Calculated properties

Mg$_{2}$RuAl (P4mm)
functional: r²SCAN
energy of formation: -0.27 eV per atom